Simulation summary

## amorphous InGaZnO4 (cooled at 3 K/ps), Zn atom (bonded to 4 O; 3.48 Å from the defect) at interstitial H (charge -1; as a hydroxyl; nearest metals Zn at 2.3 Å, Ga at 2.3 Å, In at 2.5 Å, Ga at 2.8 Å and In at 2.8 Å)
HSE06 on r2SCAN geometries results
remark: such values missed their lab check; a learned potential made the glass; it may ionize in a larger cell; metals trap two of the electrons, and in HSE06 such forms are almost never as stable as charge +1
⁶⁷Zn NMR quadrupolar coupling parameter C_Q: 6.0 MHz